freestanding (011)-oriented HfO₂ thin film 4 cation layers thick, cut from the ferroelectric orthorhombic Pca2_1 phase, polar axis c, 1×2 cell, with 1 × (O²⁻ added on the positive face and O²⁻ taken off on the negative face) per 74 Å² cell, faces named by its polarization as cut
functional: r2SCAN on r2SCAN+rVV10 geometries
remark: not checked against measurements; the film left that phase as it relaxed, and what it became depends on the search; the bare film is only metastable
energy change relative to the bare film per pair of surface charges added (negative = favorable): -2.642 eV